Calculated properties

## Y3CoTe (P21/m)
r2SCAN results
enthalpy of formation: -0.68 eV atom⁻¹

## Nb2RuSi2 (P4/mbm, #127)
PBEsol results
enthalpy of formation: -0.67 eV atom⁻¹

## Mg3S2Se (Immm, #71)
MS-PBEl results
enthalpy of formation: -1.40 eV atom⁻¹

## CaPd2PAs (I4mm)
rMS-RPBEl results
remark: doubtful: it includes the strain energy of another functional's geometry
enthalpy of formation: -0.79 eV atom⁻¹